Crystal	Case	Method	Remark	Result
amorphous Si3N4 with 4.3 NH2 and 4.3 NH per nm²	surface N atom (bonded to 2 H and Si, and to Sn of the adsorbate; donating 2 H bonds to N; 0.9 Å below the adsorbate-free surface's top heavy atom) beside intact adsorbed Sn(NMe2)4, coverage 0.86 per nm²	r2SCAN+rVV10	one small patch, and a learned potential made the glass; the surface is metastable, as it has a lower form; partly dissociated, with a bond stretched by over 18%; a bond of the surface opens	shortest N–H bond length 1.03 Å; largest bond length d(N–H) 1.05 Å; N-Si bond distance 1.78 Å; length of the N-Sn bond to the adsorbed species 2.25 Å; minimum d(H···A) for hydrogen bonds donated to N 1.78 Å
low quartz (SiO2)	O-H pair (O_i–H_i), net magnetization 0 μB (q = +1), 1 μB (q = 0), metastable geometry for q = 0	r2SCAN meta-GGA	this method missed its lab check	(+/0) charge transition level above the VBM 1.28 eV; (+/0) charge transition level below the CBM 5.33 eV
bare (010) face of beta-phase Ga2O3	reaction Ga* + BBr3(g) → [1 B in Ga's place]* + GaBr3(g) at a top Ga atom (originally bonded to 3 O), lateral cell area of 1.37 nm²	ωB97M-V//r2SCAN+rVV10	not checked against measurements; the surface is metastable, as it has a lower form	ΔE_rxn of the conversion -3.20 eV
one Cu adatom at the A step of Pt(111), the step with a square microfacet	-	r2SCAN+rVV10	this method missed its lab check on metal adatoms; the slab's magnetism may be an artefact	E_ads(step foot) relative to the gas-phase atom (negative = exothermic) -4.436 eV